Calculated properties

W6Cu7 in R-3m
functional: PET-OMat-S (machine-learned potential)
elastic constant C44: 80.52 GPa
Poisson's ratio (Hill average): 0.341
longitudinal speed of sound in a polycrystal: 4.806 km/s
transverse speed of sound in a polycrystal: 2.362 km/s
elastic Debye temperature: 331.4 K

33R-SiC, external pressure of 4 GPa
functional: GFN1-xTB (tight binding)
hole mass (harmonic mean over directions): 0.934 m_e
experiment: SiC (α, hexagonal, P63mc) at ambient pressure: hole mass 1 m_e

CoAl2 in Fm-3m
functional: EAM (force field)
remark: without LO-TO splitting
top optical phonon: 253 cm-1

HfLi4Zn in F-43m
functional: WC
density of states within about 0.2 eV of the Fermi level: 0.378 states/eV per atom

InGaZnO4 in R3m, +1.5% (10-10) biaxial strain
functional: r²SCAN
remark: doubtful
hole mass (harmonic mean over directions): 1.213 m_e

Pt2Ni9Ge in I4/mmm, ordered, space group I4/mmm, 56% unlike pairs
functional: GGA-PBEsol
energy of formation: -0.1 eV/atom

InAl2B2BiSb4 in Imm2
functional: LAK
density of states within about 0.2 eV of the Fermi level: 0.054 states/eV per atom

PbCa3O4 in Pm-3m
functional: HSE
calculated smallest direct gap: 1.577 eV
shear modulus (Hill average): 64.17 GPa
Young's modulus (Hill average): 159.5 GPa
elastic constant C11: 194.6 GPa
elastic constant C12: 57.59 GPa
elastic constant C44: 61.43 GPa